DFT results

orthorhombic Ru$_2$Si (space group Pnma) was studied in DFT-LDA, where its electronic density of states near the Fermi level (within about 0.4 eV) equals 0.776 states/eV per atom.
monoclinic Nb$_4$Co$_7$Cu (space group P2/m) (uniaxial strain ε = +1.5% along [001]) was studied in DFT (PBE), where its electronic density of states near the Fermi level (within about 0.4 eV) equals 1.534 states/eV per atom, its strain energy equals 2.040 meV per atom and its axial stress under uniaxial loading (tensile positive) equals 3.324 GPa.
trigonal WNbAl$_{10}$ (space group P312) (uniaxial strain ε = -1% along [0001]) was studied in vdW-DF (remark: doubtful), where its electronic density of states near the Fermi level (within about 0.4 eV) equals 0.292 states/eV per atom.
Within DFT (PBE), hexagonal La$_2$Ni$_4$Zn$_3$Ge$_3$ (space group P6/mmm) (biaxial ε$_∥$ = -1.2%, (0001) plane) is found to have an electronic density of states near the Fermi level (within about 0.4 eV) of 0.521 states/eV per atom.
Within DFT (PBE), trigonal ZrTaAl$_2$ (space group P3m1) (same cell size and shape as TiTaAl$_2$) is found to have an electronic density of states near the Fermi level (within about 0.4 eV) of 0.765 states/eV per atom.
monoclinic Cd$_2$ZnO$_3$ (space group C2/m) was studied in DFT-LDA, where its electronic density of states near the Fermi level (within about 0.4 eV) equals 0.171 states/eV per atom.
Within PBE+D3(BJ), trigonal InVSe$_4$ (space group P3m1) (ferromagnetically ordered) is found to have an electronic density of states near the Fermi level (within about 0.4 eV) of 0.652 states/eV per atom, a spin polarization P close to the Fermi level of -9.67 % and a maximum local spin moment of 0.940 μ_B.
Within rVV10, cubic Cu$_2$SnO$_4$ (space group Fd$\bar{3}$m) is found to have an electronic density of states near the Fermi level (within about 0.4 eV) of 0.570 states/eV per atom, a spin polarization P close to the Fermi level of -74.59 % and a maximum local spin moment of 0.622 μ_B.
Within PBE+rVV10L, trigonal Ta$_4$CN (space group P312) is found to have an electronic density of states near the Fermi level (within about 0.4 eV) of 0.318 states/eV per atom.
Within DFT-LDA, NbSeTe (space group P63mc) (remark: doubtful) is found to have an electronic density of states near the Fermi level (within about 0.4 eV) of 0.770 states/eV per atom.
Within DFT (PBEsol), monoclinic TiHf$_2$NbO$_8$ (space group P2) (uniaxial strain ε = +0.75% along [010]) (remark: doubtful: the average over energy may be far from the value at the Fermi level itself, and can even change the other way) is found to have an electronic density of states near the Fermi level (within about 0.4 eV) of 0.328 states/eV per atom and a spin polarization P close to the Fermi level of 52.76 %.
Within DFT (PBEsol), tetragonal CoNi$_3$Si$_8$ (space group P4/mmm) is found to have an electronic density of states near the Fermi level (within about 0.4 eV) of 0.182 states/eV per atom.
Within DFT (PBE), cubic Ru$_3$O$_4$ (space group Fd$\bar{3}$m) (remark: doubtful) is found to have an electronic density of states near the Fermi level (within about 0.4 eV) of 1.013 states/eV per atom, a spin polarization P close to the Fermi level of -22.64 % and a maximum local spin moment of 0.618 μ_B.
HfTi2TaSi8 (space group Pm) (at 8 GPa) was studied in DFT (PBEsol), where its electronic density of states near the Fermi level (within about 0.4 eV) equals 0.339 states/eV per atom.
monoclinic Si$_8$C$_7$Ge (space group Pm) was studied in r2SCAN meta-GGA, where its electronic density of states near the Fermi level (within about 0.4 eV) equals 0.070 states/eV per atom.
Within DFT (PBEsol), FeCoPt2 (space group Cmmm) (+4.5% shear strain between [001] and [010]) is found to have an electronic density of states near the Fermi level (within about 0.4 eV) of 0.995 states/eV per atom, a spin polarization P close to the Fermi level of -46.84 %, a maximum local spin moment of 2.953 μ_B, a strain energy of 11.62 meV per atom and a stress in shear of 6.255 GPa.
orthorhombic AlB$_5$N$_3$P$_3$ (space group Amm2) was studied in DFT-LDA, where its electronic density of states near the Fermi level (within about 0.4 eV) equals 0.294 states/eV per atom.
RuW2NbO8 (space group Cmmm) (at 12 GPa) was studied in r2SCAN meta-GGA (remark: doubtful), where its electronic density of states near the Fermi level (within about 0.4 eV) equals 0.300 states/eV per atom.
Within DFT (PBEsol), tetragonal RuFe$_2$Pt (space group P4/mmm) (biaxial ε$_∥$ = -0.5%, (001) plane) is found to have an electronic density of states near the Fermi level (within about 0.4 eV) of 1.048 states/eV per atom, a maximum local spin moment of 2.464 μ_B, a strain energy of 0.632 meV per atom and a mean in-plane stress (negative in compression) of -1.206 GPa.
trigonal Cd$_3$MgCu$_2$O$_6$ (space group P31m) was studied in DFT (PBEsol), where its electronic density of states near the Fermi level (within about 0.4 eV) equals 0.516 states/eV per atom, its spin polarization P close to the Fermi level equals -55.67 % and its maximum local spin moment equals 0.576 μ_B.
Within DFT (PBEsol), VMo2C3 (space group P-6m2) (on the lattice of TaMo2C3) is found to have an electronic density of states near the Fermi level (within about 0.4 eV) of 0.521 states/eV per atom and a maximum local spin moment of 0.000 μ_B.
Ga5SbAs6 (space group Pmm2) was studied in DFT (PBE), where its electronic density of states near the Fermi level (within about 0.4 eV) equals 0.190 states/eV per atom.
NbMo3S8 (space group Imm2) (+2.4% biaxial strain in the (010) plane) was studied in PBE+rVV10L (remark: doubtful), where its electronic density of states near the Fermi level (within about 0.4 eV) equals 0.233 states/eV per atom.
trigonal CoZn$_5$O$_6$ (space group P3m1) was studied in DFT (PBEsol) (remark: doubtful), where its electronic density of states near the Fermi level (within about 0.4 eV) equals 0.182 states/eV per atom and its spin polarization P close to the Fermi level equals -81.54 %.
Within PW91, Pd3Ni5Si8 (space group Pm) is found to have an electronic density of states near the Fermi level (within about 0.4 eV) of 0.299 states/eV per atom.
monoclinic Ga$_5$SbP$_4$As$_2$ (space group Cm) (same cell size and shape as Ga$_5$AlP$_4$As$_2$) was studied in DFT (PBE), where its electronic density of states near the Fermi level (within about 0.4 eV) equals 0.194 states/eV per atom.
Within DFT (PBE), hexagonal MoMnCdAl$_9$ (space group P$\bar{6}$m2) is found to have an electronic density of states near the Fermi level (within about 0.4 eV) of 0.488 states/eV per atom, a spin polarization P close to the Fermi level of -12.77 % and a maximum local spin moment of 1.252 μ_B.
rhombohedral MoCoAl$_{10}$ (space group R$\bar{3}$) (uniaxial strain ε = -0.5% along [1$\bar{1}$00]) was studied in DFT (PBE), where its electronic density of states near the Fermi level (within about 0.4 eV) equals 0.453 states/eV per atom.
monoclinic Ti$_6$C$_5$ (space group C2/m) (same cell size and shape as Hf$_6$C$_5$) was studied in r2SCAN meta-GGA, where its electronic density of states near the Fermi level (within about 0.4 eV) equals 0.451 states/eV per atom.
Within r2SCAN meta-GGA, orthorhombic WTiO$_4$ (space group Pmn2$_1$) (shear strain of +3.6% between the [010] and [001] directions) (remark: doubtful: the average over energy may be far from the value at the Fermi level itself, and can even change the other way) is found to have an electronic density of states near the Fermi level (within about 0.4 eV) of 0.399 states/eV per atom.
Within vdW-DF-cx, tetragonal Fe$_4$AsPCl$_2$ (space group P4mm) (ferromagnetically ordered) is found to have an electronic density of states near the Fermi level (within about 0.4 eV) of 0.625 states/eV per atom, a spin polarization P close to the Fermi level of -6.07 % and a maximum local spin moment of 2.282 μ_B.
monoclinic HfRu$_2$MoO$_8$ (space group P2/m) was studied in LAK, where its electronic density of states near the Fermi level (within about 0.4 eV) equals 0.649 states/eV per atom.